Simulation summary

We ran r2SCAN+rVV10//rev-vdW-DF2 on the reaction cyclo[CH(SiCl)CHCHCHCH]* → (Cp)* + SiCl* on Co/Si-terminated CoSi(100) (remark: the same calculation in rev-vdW-DF2 missed its lab check; the slab's lower magnetic state isn't used) and found that its activation energy from the adsorbed reactant is 0.79 eV.

When the elementary step CH3C(CH2)NC(CH3)NC(CH2)CH3* → CH3C(CH2)NC(CH3)NCCH3* + CH2* on Ni-terminated δ-phase Ni2Si(100) (b < a < c setting) is calculated with optB88-vdW//rev-vdW-DF2 (remark: the same calculation in rev-vdW-DF2 missed its lab check), the activation energy from the adsorbed reactant is 1.63 eV.

We ran r2SCAN+rVV10//rev-vdW-DF2 on the reaction COH* → OH* + C* on Ir(111) (remark: the same calculation in rev-vdW-DF2 missed its lab check) and found that its activation energy from the adsorbed reactant is 1.71 eV.

We ran RPBE//rev-vdW-DF2 on H loss from cyclo[C(C)CCHCHCHCH]* to the surface, giving cyclo[C(C)CCCHCHCH]* + H*, on Ru(10-15) and found that its activation energy from the adsorbed reactant is 1.25 eV.

When the reaction Ta(N(CH3)2)3N* → Ta(N(CH3)2)2N* + N(CH3)2* on N-terminated ε-TaN(10-11) is calculated with r2SCAN+rVV10//rev-vdW-DF2 (remark: the same calculation in rev-vdW-DF2 missed its lab check), the activation energy from the adsorbed reactant is 0.29 eV.

We ran r2SCAN+rVV10//rev-vdW-DF2 on HCHO(ads) → HCO(ads) + H(ads) on the Mo(321) surface (remark: the same calculation in rev-vdW-DF2 missed its lab check) and found that its activation energy from the adsorbed reactant is 0.53 eV and its TS energy vs. gas-phase reactant is -2.31 eV.

We ran RPBE//rev-vdW-DF2 on TiCl4(ads) → TiCl3(ads) + Cl(ads) on Al-terminated Al3Ti(110) and found that its activation energy from the adsorbed reactant is 0.40 eV and its TS energy vs. gas-phase reactant is -0.67 eV.

When the reaction ring-C5* → CCCCC* on Rh(211) (ring-C5: a ring of bare carbon atoms) is calculated with RPBE//rev-vdW-DF2 (remark: the surface itself rearranges), the activation energy from the adsorbed reactant is 0.63 eV.

We ran rev-vdW-DF2 on the reaction SiF* → F* + Si* on Mo/Si-terminated tetragonal MoSi2(110) (remark: this method missed its lab check) and found that its activation energy from the adsorbed reactant is 0.73 eV.

We ran RPBE//rev-vdW-DF2 on Al(CH3CH(CH2)CH3)F* → Al(CH3CH(CH2)CH3)* + F* on Al-terminated Al3Ta(110) (remark: the top lies below the separated reactants or products) and found that its activation energy from the adsorbed reactant is 0.51 eV.

When the reaction (Cp)* → CHCHCHCHCH* on Si-terminated NiSi2(111) is calculated with optB88-vdW//rev-vdW-DF2 (remark: the same calculation in rev-vdW-DF2 missed its lab check), the activation energy from the adsorbed reactant is 1.69 eV.

When the reaction Mo((CH3)3CN)2(N(CH3)2)2* → Mo((CH3)3CN)2(N(CH3)2)* + N(CH3)2* on Mo/N-terminated β-Mo2N(001) is calculated with r2SCAN+rVV10//rev-vdW-DF2 (remark: the same calculation in rev-vdW-DF2 missed its lab check; the program warned about an electronic state), the activation energy from the adsorbed reactant is 0.83 eV and the TS energy vs. gas-phase reactant is -5.41 eV.